Simulation summary

A sheet of ScBiSb2Te6 was studied in MACE-MPA-0+D3(BJ) (machine-learned potential), where its in-plane ⟨Y_2D⟩ equals 49.76 N/m and its mixing enthalpy ΔH_mix with respect to BiSbTe3 and ScSbTe3 in the same 2D structure equals 5.055 meV/atom.
The neutral silicon vacancy (V_Si) (site 1 of 3) in SnSiC2 (P3m1) (36-atom host supercell) was studied in DFT-PBEsol (remark: doubtful), where its net magnetic moment of the simulation cell (spin only) equals 0.375 μB and its max. atomic spin moment m_s equals 0.058 μB.
Cl substituting for O (next to 1 Si and 2 Sn) in Sn3SiO8 (Cmmm) (1 in 16) was studied in DFT-r2SCAN (remark: doubtful: it includes the strain energy of another functional's geometry), where its substitutional energy equals 4.7 eV.
Within SevenNet-l3i5 (machine-learned potential), hafnium zirconate (P2_1/m) is found to have a V/N of 12 Å^3/atom.
Within rSCAN, BaNiS2 (P4/nmm) (remark: doubtful) is found to have a density of states within about 0.2 eV of the Fermi energy of 0.404 states/eV per atom.
Within SCAN, the (100) surface of YTaO4 (I-4m2) (8.0 Å film) (remark: doubtful: it includes the strain energy of another functional's geometry) is found to have an E_surf of 0.7 J/m2.
The (100) surface plane of titanium platinum silicide TiPtSi2 (Pmn2_1) (7.1 Å thick layer) was studied in DFT-PBE, where its density of states within about 0.2 eV of the Fermi energy equals 0.617 states/eV per atom.
Within PET-OMAD-S (machine-learned potential), an indium-for-tin substitution (In_Sn) (site 2 of 2) in Pb2Sn4Se3Te3 (P2/m) (1 in every 8 substituted) is found to have a substitutional energy of 0.0 eV.
Within DFT-PBEsol, the (001) surface plane of Ag2Cd intermetallic (Immm) (9.0 Å thick layer) is found to have a density of states within about 0.2 eV of the Fermi energy of 0.280 states/eV per atom.
AlCo intermetallic (P4/mmm) was studied in DFT-PBEsol (remark: doubtful: the cell and its end members may not have kept one structure), where its enthalpy of mixing ΔH_mix with respect to pure Fm-3m aluminum and Fm-3m cobalt equals -602.0 meV/atom.
The (010) surface plane of platinum palladium germanide PtPdGe2 (Pmn2_1) (5.7 Å thick layer) was studied in DFT (LDA), where its density of states within about 0.2 eV of the Fermi energy equals 0.528 states/eV per atom.
Neutral interstitial selenium (Se_i) in ZrSeTe (P3m1) (27-atom host supercell) was studied in PBE+D3(BJ), where its density of states within about 0.4 eV of the Fermi energy equals 0.361 states/eV per atom.